Simulation summary

Formula & Space group & Case & Functional & Remark & Result \\
\hline
Pr4Si3S12 & R3c & at 300 K & r2SCAN meta-GGA & - & lattice thermal conductivity (a) 0.43 W/(m K); lattice thermal conductivity (b) 0.43 W/(m K); lattice thermal conductivity (c) 0.83 W/(m K) \\
pseudocubic CdIn2Se4 & - & temp. 300 K & r2SCAN+rVV10 & - & median free path (heat carriers) 47 nm; median speed (heat carriers) 1.6 km/s; median lifetime (heat carriers) 26 ps \\
AgBi4F13 & I-4, No. 82 & - & r2SCAN meta-GGA & - & elastic constant (C11) 84.2 GPa; elastic constant (C12) 33.6 GPa; elastic constant (C13) 35.2 GPa; elastic constant (C33) 99.7 GPa; elastic constant (C44) 25.4 GPa; elastic constant (C66) 34.1 GPa \\
swedenborgite (NaBe4SbO7) & - & - & r2SCAN meta-GGA & - & isochoric specific heat at 298 K 0.672 J/(g K) \\
EuCl3 & P2_1/m, No. 11 & - & HSE06 hybrid DFT & - & electronic permittivity 3.93; refractive index 1.98; birefringence 0.116; reflectance below the gap 0.108; electronic polarisability 11.6 Å³ per formula unit \\
SrCaMgSbP & Cmc2_1, No. 36 & - & HSE06+SOC & - & undoped conductivity over relaxation time (a, 900 K) 0.0026 ×10¹⁸ per Ω m s; undoped conductivity over relaxation time (b, 900 K) 0.00032 ×10¹⁸ per Ω m s; undoped conductivity over relaxation time (c, 900 K) 0.00053 ×10¹⁸ per Ω m s \\
Ca2CrAsO6 & P21/m & - & r2SCAN+U and HSE06 & - & electronic permittivity 4.21; ionic permittivity 49.5; refractive index 2.05; birefringence 0.056; reflectance below the gap 0.119; electronic polarisability 13.1 Å³ per formula unit \\
chalcopyrite InAlAs2 & I-42d & - & r2SCAN and r2SCAN+rVV10 & - & refractive indices for light polarised (across c) 3.141; refractive indices for light polarised (along c) 3.103 \\
CuGa2AsSe2 & I-4m2, No. 119 & holes in the valence band & r2SCAN+SOC & The undoped crystal's own electrons and holes change the coefficient by 10 μV/K or more up to 10¹⁸ per cm³ at 300 K, up to 10¹⁹ at 600 K and up to 10²⁰ at 900 K, and the second set's often at heavier doping and lower temperature too. Those values, of which some even have their sign reversed, hang on the gap, and on giving electrons and holes the same relaxation time. r2SCAN usually makes a gap too narrow. HSE06 gives these bands a gap of 0.82 eV & Seebeck coefficient at 600 K (doping 1e+18 per cm³) -80 μV/K; Seebeck coefficient at 600 K (doping 1e+19 per cm³) 260 μV/K; Seebeck coefficient at 600 K (doping 1e+20 per cm³) 250 μV/K; Seebeck coefficient at 600 K (doping 1e+21 per cm³) 111 μV/K \\
β-Ta & P-42_1m, No. 113 & temp. 300 K & r2SCAN meta-GGA & - & cubic forces at classical thermal displacements percent of harmonic 10; four phonon percent of heat carrying phonons scattering 3; tunnelling percent of conductivity 3 \\
AgCuCdGeSe4 & I-4, No. 82 & holes in the valence band & HSE06+SOC & - & highest power factor over relaxation time (300 K) 10 ×10¹⁰ W/(m K² s); highest power factor over relaxation time (600 K) 35 ×10¹⁰ W/(m K² s); highest power factor over relaxation time (900 K) 64 ×10¹⁰ W/(m K² s) \\
Al2O3 & Pna2_1, No. 33 & - & r2SCAN meta-GGA & - & strongest infrared line 591 cm-1; strongest infrared line's intensity 265 km/mol; total infrared intensity 3989 km/mol; highest polar longitudinal frequency 952 cm-1 \\